| formula | space group | case | method | Ge-N bond length (most elongated bond of this type) under a shear strain of 17.5% [Å] | Ge-N bond length (most elongated bond of this type) under a shear strain of 21% [Å] | Ge-N bond length (most elongated bond of this type) under a shear strain of 22.8% [Å] |
|---|---|---|---|---|---|---|
| Ge3N4 | P6_3/m | β-Si3N4-type phase, (01-10)[0001] slip system, shear with all other strains free to relax | DFT (r2SCAN) | 1.870 | 1.891 | 1.919 |